Simulation summary

PBEsol predicts that FePd8Cu2 (C2/m) (+2% (001) biaxial strain) has a lattice constant a of 13.90 Å, a lattice constant b of 3.923 Å, a lattice constant c of 5.917 Å, a density of 11.06 g/cm³, a mean distance to the nearest neighbour of 2.624 Å and a shortest distance from Fe to its first shell of neighbours of 2.634 Å.
MACE-MPA-0 (machine-learned potential) gives Pb3MgS4 (Cmmm) (remark: without LO-TO splitting) a highest zone-center phonon frequency of 255 cm-1.